an isolated pair of neutral Si and Mn atoms, lowest electronic state found, head-on collision, by centre-of-mass energy; scalar-relativistic CCSD(T) (remark: not checked against measurements); internuclear separation at closest approach for E = 1 eV 1.771 Å; internuclear separation at closest approach for E = 3 eV 1.636 Å; internuclear separation at closest approach for E = 10 eV 1.408 Å; internuclear separation at closest approach for E = 100 eV 0.899 Å; internuclear separation at closest approach for E = 300 eV 0.675 Å; internuclear separation at closest approach for E = 1000 eV 0.4465 Å
S-adsorbed Ni(100) (θ = 12.5 S/nm², initially adsorbate-free surface), 0.96 nm² surface cell; r2SCAN+rVV10 (remark: a rebuilt layer, which a real surface needn't reach; this coverage is unstable against its neighbours, or a lower structure was missed); mean net atomic charge (Bader) before modification, surface Ni that gains 2 added S neighbours 0.00 e; ⟨q_Bader⟩ after modification, surface Ni coordinated by 2 added S 0.21 e; avg. Ni-Ni back bond length, surface before modification, intact bonds, surface Ni with 2 added S 2.435 Å; final mean length of surviving Ni–Ni back bonds at surface Ni coordinated by 2 added S 2.498 Å
Si(OH)3-SiH3 + HO2⁻ reaction in water (Si–Si bond oxidation, silicon cluster model), 3 more waters included explicitly, 1 mol dm⁻³ etchant, oxidation proceeds stepwise; ωB97M-V/SMD//B3LYP-D4 (remark: this method missed its lab check); Gibbs energy of activation at 25 °C taken as the largest increase from the reactants or any preceding minimum 30.9 kJ mol⁻¹; log10 of the per-bond transition state theory rate in s⁻¹ at 25 °C in 1 M etchant 7.4; log10 of the bimolecular Eyring rate constant per bond (L mol⁻¹ s⁻¹, 25 °C, dilute limit) 9.1
CCCCC* dissociation into CCCC* and C* on Ru(0001); optB88-vdW//rev-vdW-DF2 (remark: the same calculation in rev-vdW-DF2 missed its lab check); activation energy (Ea) relative to the adsorbed reactant state 1.05 eV